Calculated properties

We ran r²SCAN on Ru₃Nb₂Zr [P4/mmm, #123] and found that its mean imaginary part of the interband dielectric function from 800 to 2500 nm is 33.
When Fe₂YBaO₅ [P4/mmm, #123] is calculated with HSE, the calculated band gap Eg is 1.63 eV.